chalcopyrite AgGaS2, +3% equibiaxial strain in (001), other strain components zero by PET-OMat-S (machine-learned potential) => lowest optical phonon at the zone centre (negative if imaginary) 40.06 cm⁻¹
Mg5PbS3Se3 (Cm, No. 8) by PET-MAD-S 1.6+D3(BJ) (machine-learned potential) => energy of formation -1.38 eV per atom